Calculated properties

crystal & case & functional & remark & XPS chemical shift ΔE$_{b}$ of the Zn 2p level relative to its mean in the defect-free film [eV] \\
\hline
amorphous InGaZnO4 (cooled at 3 K/ps) & Zn atom (neighbours O at 1.96, 2.00, 2.06 and 2.22 Å; H at 1.74 Å; nearest metal In at 2.86 Å; 1.74 Å from the defect) at an O vacancy holding one H (charge -1; as H on metal; the missing O was bonded to 2 Ga and 1 Zn; nearest metals Zn at 1.4 Å, Ga at 1.4 Å, Ga at 2.0 Å, Zn at 3.4 Å and Zn at 3.7 Å) & r²SCAN ΔSCF & not checked against measurements; a learned potential made the glass; it may ionize in a larger cell; metals trap two of the electrons, and in HSE06 such forms are almost never as stable as charge +1; without the cell's charged background, about 0.2 eV higher per unit of positive charge & -0.43 \\